- (111) facet of CaF2, reaction Ca(acac)* + F* → Ca vacancy + CaF(acac)(g) at a top Ca atom (originally bonded to 7 F), 1.52 nm² cell: r2SCAN+rVV10 (remark: not checked against measurements) desorption energy of the etching product 5.45 eV
- amorphous In-Zn mixed oxide with a molar In-to-Zn ratio of 2:1, O atom (bonded to 4 In; 2.95 Å from the defect) at an O vacancy holding one H (charge -1; as H on metal; the missing O was bonded to 3 In; nearest metals In at 1.5 Å, In at 2.1 Å, In at 2.4 Å, Zn at 2.4 Å and In at 3.6 Å): HSE06 on r2SCAN geometries (remark: such values missed their lab check; a learned potential made the glass; it may ionize in a larger cell; metals trap two of the electrons, and in HSE06 such forms are almost never as stable as charge +1; includes a lasting rearrangement of the glass) ¹⁷O quadrupole coupling constant (C_Q) -2.18 MHz
- molybdenum substituting for a single silicon atom 3.1 Å beneath the nickel-terminated (100) surface of delta-Ni2Si, axes b < a < c: BEEF-vdW on rescaled rev-vdW-DF2 geometries (remark: the same calculation in rev-vdW-DF2 missed its lab check on pure metals; reference state: metastable, as a structure with a displaced host atom lies lower) segregation energy E_seg with respect to the same type of site at a depth of 3.5 Å (negative if this site is favoured) 0.05 eV
- gaseous AlMe3(C2H4), name: (ethylene)trimethylaluminium: ωB97X-D3(BJ) Hirshfeld charge q(Al) 0.46 e, Hirshfeld group charge of each methyl ligand -0.23 e, Hirshfeld charge on the C2H4 ligand 0.21 e